We ran DFT (r2SCAN) on hcp Ru(0001) with 7.9 F atoms per nm², deposited at random and annealed (mean of 2 samples, 101 Å² surface cell) and found that its mean Ru-F bond length between added atoms and the substrate is 2.20 Å.